Computed values

Crystal	System	Functional	Remark	Result
dimer-reconstructed Si(100)-(2×1) surface with each dimer atom capped by one Cl	etch step (*Si)2(*SiCl)SiCl + HCl(g) → (*Si)2SiCl2 + *SiHCl (HCl breaking the Si-Si dimer bond), lateral cell area of 1.18 nm²	HSE06-D3(BJ)//r2SCAN+rVV10	r2SCAN+rVV10 missed its lab check on barriers; a lower path may exist	activation barrier (from the adsorbed state) 1.83 eV; transition-state energy (relative to the separated reactants) 1.66 eV; reverse barrier 1.76 eV; overall barrier (largest rise from any state to a later one) 1.83 eV
amorphous SiO2	reaction Si-O + NH3 → Si-NH2 + H-O of one molecule with one Si-O bond, at one 1.63 Å bond picked for a low transition state, with the attacked Si bonded to 4 O, and the leaving O to 2 Si at an angle of 143° to the bond	r2SCAN+rVV10	barely checked against measurements; a learned potential made the glass; other bonds change too; probably about 0.2 eV too low, to judge by coupled cluster on molecules; includes the molecule's move from another atom, where it may react more easily	activation barrier (from the molecule's lowest state beside the bond) 0.99 eV
2×1-reconstructed Si(001), otherwise H-terminated	reaction AsH3(g) → AsH2* + H* (dissociative adsorption) at the two atoms of one dimer (bare Ge and bare Ge), 2.36 nm² slab cell	RPBE//r2SCAN+rVV10	r2SCAN+rVV10 missed its lab check on barriers	activation barrier (from the adsorbed state) 0.65 eV; transition-state energy (relative to the separated reactants) 0.42 eV; reverse barrier 1.74 eV
OH- and NH-terminated β-Si3N4(0001) (6.0 OH/nm², 6.0 NH/nm²)	reaction O-H* + HfCpCl3 → O-HfCl3* + CpH (HfCpCl3 = trichloro(cyclopentadienyl)hafnium), lateral cell area: 1.50 nm²	optB88-vdW//r2SCAN+rVV10	r2SCAN+rVV10 missed its lab check on barriers; includes a surface proton's move; the slab has a lower form	activation barrier (from the adsorbed state) 1.66 eV